Q: What does PBEsol+DMFT at 600 K with a fixed double counting, paramagnetic give for Fe3PtAl3Si (space group R3) (double counting: fixed, bands: pbesol, kelvin: 600)?
A: The gap in the paramagnetic DMFT spectral function is 0.0 eV, the DMFT mass renormalization is 2.14, the electronic specific heat coefficient γ per formula unit from dynamical mean-field theory is 53.0 mJ/(mol K²), the largest long-lived local moment along one axis in paramagnetic DMFT is 0.89 μB and the largest DMFT instantaneous on-site magnetic moment (z component) is 1.87 μB.

Task: estimate the r2SCAN meta-GGA result for TaCrC (space group P4/nmm).
Answer: maximum atomic magnetic moment μ_max 2.65 μB, spontaneous magnetization 0.00 T, magnitude of the spin polarization at the Fermi level 0.00 % and energy gain of the FM state over the most stable alternative spin configuration -267 meV per magnetic atom

Q: What does r2SCAN meta-GGA give for Mn2IrPd (space group P4/mmm)?
A: The density is 11.97 g/cm³, the energy above the convex hull of competing phases is 177 meV per atom, the cohesive energy is 4.75 eV/atom and the D(EF) is 0.48 per eV per atom.

Q: What does r2SCAN meta-GGA give for SrIrIn (space group P4/nmm)?
A: The bulk modulus B0 is 47 GPa.